DFT results

Task: estimate the DFT (PBE) result for Y$_2$ScAlO$_6$ [P$\bar{6}$m2].
Answer: m$_e$* 0.91 m_e

Q: What does DFT (PBE) give for LiAlSn$_2$As$_4$ [I$\bar{4}$] (at 3 GPa) (remark: doubtful)?
A: The m$_e$* is 0.09 m_e.

Task: estimate the DFT (PBEsol) result for ScGe$_2$SbTe$_5$ [P3m1].
Answer: m$_e$* 0.25 m_e

Task: estimate the GLLB-SC result for matlockite (PbFCl) [P4/nmm] (biaxially strained by +3% in the (001) plane).
Answer: m$_e$* 0.51 m_e

Q: What does DFT (PBE) give for CdSnO$_3$ [C2/m] (-2.4% axial strain in the [010] direction)?
A: The m$_e$* is 0.19 m_e.

Task: estimate the rev-vdW-DF2 result for SnF$_4$ [I4/mmm] (biaxially strained by -1.6% in the (001) plane).
Answer: m$_e$* 0.57 m_e

Task: estimate the DFT (PBEsol) result for K$_2$S$_3$ [Pnma] (remark: doubtful).
Answer: m$_e$* 0.69 m_e

Task: estimate the AM05 result for Mg$_2$SiGeO$_6$ [Cm].
Answer: m$_e$* 0.40 m_e